Calculated properties

| Formula | Space group | Theory | Remark | Energy of mixing from InB4P3Sb2 and AlB4P3Sb2 in the R3m structure [meV/atom] |
|---|---|---|---|---|
| AlInB8P6Sb4 | Pm | LDA | doubtful: it includes the strain energy of another functional's geometry | -2.961 |